Simulation summary

Q: What does MACE-MPA-0 (machine-learned potential) give for a neutral Cd-on-Pb antisite defect (CdPb) in CdPb2SeTe2 [P-3m1, no. 164] (24-atom supercell, referenced to the pure elements)?
A: The ΔEf is 0.33 eV.

Task: estimate the DFT (r2SCAN) result for an As-on-Si substitution (AsSi) in N2Si [Pa-3, no. 205] (site fraction 1/8).
Answer: cell spin magnetic moment 0.984 μB and largest local magnetic moment (spin contribution) 0.212 μB

Task: estimate the DFT-PBEsol result for C2La3N3Rh2 [I4/mmm, no. 139].
Answer: D(E) averaged from about 0.4 eV below to about 0.4 eV above EF 0.299 states/eV per atom

Q: What does hybrid DFT (HSE06) give for the (010) surface of CdMg2O3 [Cc, no. 9] (film thickness 10.1 Å)?
A: The computed band gap is 3.17 eV.